DFT results

With r2SCAN+rVV10, we obtain for MgHg2CoTe4 [#121] a net magnetic moment of 0.00 μB/atom.